r2SCAN+D3(BJ) predicts that ordered GaTe$_{0.75}$Se$_{0.25}$ (space group Pm) (+4.5% shear strain between [100] and [010]) has a strain-induced change in total energy of 5.844 meV atom⁻¹ and a τ$_{shear}$ of 1.432 GPa.

vdW-DF3-opt1 predicts that Bi$_{2}$LaO$_{4}$Br (space group P4/mmm) (-1.6% uniaxial strain along [100]) has a strain-induced change in total energy of 1.680 meV atom⁻¹ and a uniaxial stress (+ tensile, − compressive) of -1.807 GPa.

PBEsol gives CaO$_{2}$ (space group Immm) (-2.25% biaxial strain in the (100) plane) a strain-induced change in total energy of 7.252 meV atom⁻¹ and a mean in-plane stress σ$_{∥}$ (positive = tensile) of -3.954 GPa.

r2SCAN predicts that Lu$_{2}$SrS$_{2}$H$_{4}$ (space group I4/mmm) (+1% uniaxial strain along [100]) has a strain-induced change in total energy of 0.660 meV atom⁻¹ and a uniaxial stress (+ tensile, − compressive) of 1.440 GPa.

vdW-DF-cx predicts that Mg$_{3}$BN$_{3}$ (space group P4/mmm) (-1.5% biaxial strain in the (001) plane) has a strain-induced change in total energy of 4.569 meV atom⁻¹ and a mean in-plane stress σ$_{∥}$ (positive = tensile) of -4.560 GPa.

r2SCAN gives Al$_{2}$B$_{5}$N$_{6}$P (space group R3m) (+1.5% biaxial strain in the (0001) plane) a strain-induced change in total energy of 6.422 meV atom⁻¹ and a mean in-plane stress σ$_{∥}$ (positive = tensile) of 8.428 GPa.

optB88-vdW gives L12 NiPt$_{3}$ (space group Pm-3m) (+6.75% shear strain between [110] and [001]) (remark: doubtful) a strain-induced change in total energy of 19.69 meV atom⁻¹.

r2SCAN gives Sn$_{2}$Ge$_{2}$STe$_{3}$ (space group R3m) (+3% biaxial strain in the (0001) plane) a strain-induced change in total energy of 11.94 meV atom⁻¹ and a mean in-plane stress σ$_{∥}$ (positive = tensile) of 2.197 GPa.

PET-OMAD-S (machine-learned potential) gives ZnBe$_{3}$SeTe$_{3}$ (space group Pm) (+2% biaxial strain in the (100) plane) a strain-induced change in total energy of 6.857 meV atom⁻¹ and a mean in-plane stress σ$_{∥}$ (positive = tensile) of 2.433 GPa.

r2SCAN predicts that ordered MgSe$_{0.5}$Te$_{0.5}$ (space group R-3m) (-2.4% biaxial strain in the (0001) plane, other dimensions held) has a strain-induced change in total energy of 12.67 meV atom⁻¹ and a mean in-plane stress σ$_{∥}$ (positive = tensile) of -3.805 GPa.

MEAM (force field) predicts that AlPt$_{3}$ (space group Pm-3m) (-2.4% biaxial strain in the (001) plane) has a strain-induced change in total energy of 16.28 meV atom⁻¹ and a mean in-plane stress σ$_{∥}$ (positive = tensile) of -7.971 GPa.

r2SCAN+SOC predicts that GaAl$_{3}$P$_{2}$Bi$_{2}$ (space group R3m) (+1.5% biaxial strain in the (0001) plane, other dimensions held) has a strain-induced change in total energy of 4.948 meV atom⁻¹ and a mean in-plane stress σ$_{∥}$ (positive = tensile) of 1.972 GPa.